DFT results

At the transition-state theory on r2SCAN+rVV10 level, an adsorbed Mo monomer at a type-B step (triangular microfacet) on Cu(111) (remark: this method missed its lab check on barriers; the adatom is metastable, as it's lower once it enters or rearranges the surface; only a scale, as the barrier is under 3 kT) shows a rate per path of hopping on the terrace (25 °C) of 5e+11 s⁻¹, a rate per path of hopping on the terrace (100 °C) of 5.5e+11 s⁻¹, a rate per path of hopping on the terrace (250 °C) of 6.3e+11 s⁻¹ and a rate per path of hopping on the terrace (400 °C) of 6.7e+11 s⁻¹. According to transition-state theory on RPBE with PBEsol's prefactor, a single Rh adatom at an A step (with a square microfacet), with W in every second site of its edge, of Rh(111) (remark: the same calculation in r2SCAN+rVV10 missed its lab check on barriers; the added element's arrangement is assumed) has a rate per path of hopping on the terrace (25 °C) of 2.1e+08 s⁻¹, a rate per path of hopping on the terrace (100 °C) of 1.3e+09 s⁻¹, a rate per path of hopping on the terrace (250 °C) of 1.1e+10 s⁻¹ and a rate per path of hopping on the terrace (400 °C) of 3.7e+10 s⁻¹.